According to r2SCAN+rVV10, the band of the antisymmetric C-H stretch of CH3 bonded to N (the 2nd highest in wavenumber of 4 such; one mode per cell) at the reacting site after the step Hf(NEtMe)4 → Hf(NEtMe)3* + NEtMe* on bare α-quartz SiO2(0001), closed by siloxane bridges (1.4 nm² cell) (remark: such values missed their lab check in r2SCAN+rVV10; the product may have lower forms) has a harmonic wavenumber of 3161 cm-1, an anharmonic wavenumber (Morse estimate) of 3034 cm-1 and a harmonic wavenumber with D in place of H of 2339 cm-1.
At the r2SCAN+rVV10 level, a gain peak (mostly the antisymmetric deformation of CH3 bonded to Si) in the infrared difference spectrum (after less before, reacting groups only, field normal to the surface, 20 cm-1 line width) of the step SiH3CH3(g) → SiH2CH3* + H* (at the two atoms of one dimer (bare Si and bare Si)) on clean Si(001)-(2×1) surface (2.4 nm² cell) (remark: the product may have lower forms) shows a harmonic wavenumber of 1438 cm-1.
At the PBEsol level, the band of the Si-N stretch of NH2 bonded to Si (mixed with the motion of the slab's own bonds; 2 modes per cell) at the reacting site before the step N-H* + SiMe2(NMe2)2 → N-SiMe2(NMe2)* + HNMe2 on β-Si3N4(0001) with 6.0 NH2 and 6.0 NH per nm² (1.5 nm² cell) (remark: such values missed their lab check in r2SCAN+rVV10) shows a harmonic wavenumber (intensity-weighted mean) of 826 cm-1.
According to rev-vdW-DF2, the band of the bend of OH bonded to two Al (the 6th highest in wavenumber of 6 such; one mode per cell) on amorphous Al2O3 with a surface OH density of 7.2 nm⁻² (1.1 nm² cell) (remark: such values missed their lab check in r2SCAN+rVV10; one small patch, and a learned potential made the glass) has a harmonic wavenumber of 713 cm-1.
At the r2SCAN level, a pair made of Hf-site Ti and O-site C in monoclinic hafnia (charge +2, at a 3-fold site of O, C1 symmetry, local vibrational mode: the only one) (remark: its lab check passed, but had no case like this) shows a harmonic wavenumber of 900 cm-1 and a harmonic wavenumber (¹³C in place of ¹²C at the defect's C) of 876 cm-1.
At the r2SCAN level, a vacancy of C next to interstitial H in 4H-SiC (space group P63mc) (4H polytype, charge 0, Cs symmetry, local vibrational mode: the 2nd highest of 2) (remark: may lie within the host's longitudinal optical band) shows a harmonic wavenumber of 1002 cm-1 and a harmonic wavenumber (96-site cell, one k-point) of 1045 cm-1.